isolated system of two neutral arsenic atoms, lowest electronic state found, relative to the separated-atom limit | scalar-relativistic r2SCAN (remark: not checked against measurements) | interaction energy ΔE_int at 0.6 Å: 973.9 eV | interaction energy ΔE_int at 0.7 Å: 555.5 eV | interaction energy ΔE_int at 0.8 Å: 314.6 eV | interaction energy ΔE_int at 0.9 Å: 186.9 eV | interaction energy ΔE_int at 1 Å: 115.6 eV | interaction energy ΔE_int at 1.1 Å: 73.03 eV
an isolated pair of neutral B and As atoms, lowest electronic state found, relative to the separate atoms | scalar-relativistic ωB97M-V (remark: not checked against measurements) | interaction energy ΔE_int at 0.8 Å: 73.87 eV | interaction energy ΔE_int at 0.9 Å: 46.85 eV | interaction energy ΔE_int at 1 Å: 29.40 eV | interaction energy ΔE_int at 1.1 Å: 17.64 eV | interaction energy ΔE_int at 1.2 Å: 9.697 eV | interaction energy ΔE_int at 1.3 Å: 4.485 eV
an isolated pair of neutral Co and Sn atoms, lowest electronic state found, relative to the separate atoms | scalar-relativistic PBE0 (remark: not checked against measurements) | interaction energy ΔE_int at 0.3 Å: 8474.4 eV | interaction energy ΔE_int at 0.35 Å: 5711.8 eV | interaction energy ΔE_int at 0.4 Å: 3982.2 eV | interaction energy ΔE_int at 0.45 Å: 2874.6 eV | interaction energy ΔE_int at 0.5 Å: 2075.7 eV | interaction energy ΔE_int at 0.6 Å: 1097.5 eV
an isolated pair of neutral Br and Bi atoms, lowest electronic state found, relative to the separate atoms | scalar-relativistic CCSD(T) (remark: not checked against measurements; lacks spin-orbit coupling, which matters here) | interaction energy ΔE_int at 1.1 Å: 172.1 eV | interaction energy ΔE_int at 1.2 Å: 114.1 eV | interaction energy ΔE_int at 1.3 Å: 76.66 eV | interaction energy ΔE_int at 1.4 Å: 51.58 eV | interaction energy ΔE_int at 1.5 Å: 34.42 eV | interaction energy ΔE_int at 1.6 Å: 22.53 eV